Computed values

Formula  Symmetry  Case  Method  Remark  Result
hexagonal YCo3Ga2  P6/mmm, hexagonal  neutral missing Y atom (18-fold site), 36 atoms/cell  HSE06  -  density of states N(E) averaged over approximately E_F ± 0.4 eV 0.329 states/eV per atom; spin polarisation near the Fermi level -1.31 %; largest local magnetic moment (spin contribution) 1.829 Bohr magnetons
L21 HoAu2In  -  (110) surface, film thickness 4.9 Å  r²SCAN  doubtful: the cells may be in different spin or electronic states, so their differences needn't come from the stated change  E_surf 0.88 J m-2
tetragonal TiTaNbRu3  P4mm, tetragonal  (110) surface, film thickness 8.6 Å  r²SCAN  -  ⟨d_NN⟩ 2.606 Å; slab thickness between the outermost nuclei 6.726 Å; minimum nearest-neighbour distance 2.539 Å
orthorhombic Zr2TiPt2NiGe3  Imm2, orthorhombic  -  r²SCAN  -  CBM effective mass 1.00 m_e
cubic BaSr2O  Fd-3m, cubic  Sr-site Hf, 1 in every 16 substituted  rev-vdW-DF2  doubtful: the moment doesn't fit the electron count, so bands are partly filled on this k-mesh  total spin magnetic moment of the cell 1.304 Bohr magnetons; largest local magnetic moment (spin contribution) 0.124 Bohr magnetons
orthorhombic Nb6Mo5Ge  Immm, orthorhombic  (001) surface, film thickness 13.5 Å  r2SCAN+SOC  -  density of states N(E) averaged over approximately E_F ± 0.2 eV 0.756 states/eV per atom
tetragonal Ti3VFe4  P4/mmm, tetragonal  (110) surface, film thickness 4.1 Å  GGA-PBEsol  -  E_surf 2.62 J m-2
tetragonal PtPd3Ni4  I4/mmm, tetragonal  -  EAM (force field)  -  V/N 12.9 Å³/atom
double perovskite Ca2ScOsO6  -  -  HSE06  not the ground state  net magnetic moment μ 0.30 μB/atom
cubic Co6BSn2  Fm-3m, cubic  (111) surface, film thickness 17.2 Å  r2SCAN+rVV10  doubtful: it includes the strain energy of another functional's geometry  E_surf 1.56 J m-2
LaRuGe  P4/nmm  (100) surface, 4.3 Å film  GGA-PBEsol  -  E_vac − E_F 3.44 eV
monoclinic NaTlS2  C2/m, monoclinic  -  HSE06  -  computed bandgap energy 1.60 eV
triclinic AgAu3O4  P-1, triclinic  -  r²SCAN  -  ρ_calc 10.06 g/cc; ⟨d_NN⟩ 2.012 Å; cell parameter a 6.716 Å; b-axis lattice constant 6.724 Å; unit-cell edge length c 6.769 Å; average nearest-neighbor distance around Au (CN = 2) 2.007 Å
rhombohedral IrPt3Ni3  R-3, rhombohedral  (10-11) surface, film thickness 11.0 Å  HISS  -  net magnetic moment μ 0.84 μB/atom
cubic PoSe3  Im-3m, cubic  -  r²SCAN  doubtful  mixing enthalpy (reference states: Po and Se, both in space group Pm-3m) 3.445 meV/atom
orthorhombic SrCu2O3  Cmmm, orthorhombic  Sr-site Sc, 1 in every 9 substituted  HSE06  -  density of states N(E) averaged over approximately E_F ± 0.4 eV 0.255 states/eV per atom
orthorhombic ordered W1.5Mo1.5Al  Pmm2, orthorhombic  W-site Hf (site 1 of 2), 1 in every 12 substituted  r²SCAN  -  cell parameter a 4.945 Å; b-axis lattice constant 5.010 Å; unit-cell edge length c 4.972 Å; average nearest-neighbor distance at the 14-coordinate dopant site 2.915 Å; ΔV/V (per-atom volumes) 0.976 %
triclinic Au2N4TeSe  P1, triclinic  -  r2SCAN+D3(BJ)  -  average nearest-neighbor distance around Se (CN = 3) 2.489 Å
9R-BaSiO3  -  Si-site Ni (site 1 of 2), x_Ni = 16.7%  r2SCANh  -  computed largest spacing between adjacent energy levels near the Fermi level 2.785 eV; computed energy gap between occupied and unoccupied states 2.785 eV
Sc5TeSe5  P-1  Cl substituting for Se (site 3 of 3), 1 in 15  r²SCAN  -  substitution energy E_sub 0.44 eV
tetragonal MgCd4S3Te2  I-4m2, tetragonal  -  HSE06  -  computed largest spacing between adjacent energy levels near the Fermi level 1.766 eV; computed energy gap between occupied and unoccupied states 1.766 eV
YGa2Sb  P4/mmm  Ge substituting for Sb, 1 in 8  GGA-PBEsol  -  substitution energy E_sub 0.08 eV
C40 VGe2  P6422  -  GGA-PBEsol  -  computed bandgap energy 0.00 eV
monoclinic TiVSn2S8  P2/m, monoclinic  -  TM  -  density of states N(E) averaged over approximately E_F ± 0.4 eV 0.332 states/eV per atom; spin polarisation near the Fermi level 56.46 %; largest local magnetic moment (spin contribution) 1.020 Bohr magnetons
tetragonal HfTiCu2Ge4  P4mm, tetragonal  neutral missing Ti atom, vs. pure elements, 32 atoms/cell  r²SCAN  -  formation energy E_f 3.18 eV
monoclinic InAl3P3As  Cm, monoclinic  (010) surface, film thickness 4.0 Å  N12-SX  -  computed minimum direct band gap 2.988 eV
orthorhombic MgCdZnSe3  Imm2, orthorhombic  Zn-site Al, 1 in every 5 substituted  HSE06  doubtful: it includes the strain energy of another functional's geometry  substitution energy E_sub 1.13 eV
Ge3SiC4  Pm  Ga substituting for Si, 1 in 4  GFN1-xTB (tight binding)  doubtful: it relaxed to a cell whose proportions differ from the given one's by over 8%  density of states N(E) averaged over approximately E_F ± 0.4 eV 0.260 states/eV per atom
monoclinic HfTi4C2N3  C2/m, monoclinic  (001) surface, film thickness 14.5 Å  HSE06  doubtful: it includes the strain energy of another functional's geometry  E_surf 2.49 J m-2
tetragonal VIr3In2  P4/mmm, tetragonal  (110) surface, film thickness 4.1 Å  r²SCAN  -  E_vac − E_F 4.51 eV
rhombohedral MgTi2O4  R3m, rhombohedral  O-site S (site 4 of 4), 1 in every 16 substituted  LDA  -  density of states N(E) averaged over approximately E_F ± 0.4 eV 0.507 states/eV per atom
rhombohedral Sr2AgO2Br  R-3m, rhombohedral  (11-20) surface, film thickness 6.0 Å  HSE06  -  EA 1.58 eV